First-principles data

rutile polymorph of TiO$_{2}$, (101) film clamped to the lattice of RhO2, space group P21/c by DFT (LDA) (remark: not checked against measurements) => energy of the strained cell relative to the stress-free cell 17.6 meV per formula unit, average in-plane stress σ$_{avg}$ (> 0 for tension) -5.8 GPa, in-plane strain ε$_{∥}$ applied via the basal lattice parameter (> 0 for tension) -2.71 %, strain applied to the film plane via the c lattice parameter (tension positive) 4.85 %
hydroxylated monoclinic HfO2(001), with 7.6 bridging OH per nm², after replacing 1.9 OH per nm² by Cl, 1.05 nm² cell by HSE06//r²SCAN+rVV10 => surface-modification-induced change in vacuum level relative to the electrostatic potential at the slab center 0.24 eV
NO adlayer on the Mo(321) surface, 1.11 nm² cell by rev-vdW-DF2 (remark: the surface itself rearranges) => integral adsorption energy per adsorbate at 11.7 nm⁻² (negative if bound) -3.31 eV
SiOCH model surface of methylated a-SiO$_{2}$ (2.8 Si-CH$_{3}$/nm², 1.4 OH/nm²), pinacolborane adsorbed, 1.45 nm² cell by transition-state theory on rev-vdW-DF2//r²SCAN+rVV10 (remark: not checked against measurements; one patch of a glass that a learned potential made; the slab may have a lower form) => molecular desorption activation energy from the local Arrhenius slope at 250 °C 0.60 eV, lg(k$_{des}$/s⁻¹), molecular desorption, T = 150 °C 10.2, lg(k$_{des}$/s⁻¹), molecular desorption, T = 250 °C 11.6, lg(k$_{des}$/s⁻¹), molecular desorption, T = 350 °C 12.5, lg(k$_{des}$/s⁻¹), molecular desorption, T = 450 °C 13.1
hydroxylated MgO(111), with 13.1 bridging OH per nm², band of the bend of OH bonded to three Mg (the lower in wavenumber of 2 such; 2 modes per cell) at the reacting site after the step O-H* + HfCl4 → O-HfCl3* + HCl, 0.9 nm² cell by DFT-PBEsol (remark: not checked against measurements; the product may have lower forms; less sure, as it couples to atoms that were held) => infrared intensity per cell for polarization perpendicular to the surface 20 km/mol
adsorbate-free (111) surface of CoSi$_{2}$ with Si/Co/Si as its top three atomic layers, Cl atom (in CH3Cl2Si; bonded to Si) of reacted SiMeCl3 (split into CH3Cl2Si (on Co and Si) and Cl (on Co and Si)), coverage 0.91 per nm² by r²SCAN ΔSCF on r²SCAN+rVV10 geometries (remark: its lab check passed, but had no case like this; other products may be lower) => Cl 2p3/2 BE (vs. E$_{F}$, one-point calibration to experiment) 198.78 eV
baddeleyite (zirconia), sodium interstitial by DFT-r2SCAN (remark: a lower state may be missing) => number of unpaired spins in charge state +1 0.0, number of unpaired spins in charge state 0 1
gaseous NEtMe⁺, rearranged, cation of: ethylmethylaminyl radical by ωB97M-V//ωB97X-D3(BJ) => ground state multiplicity M 1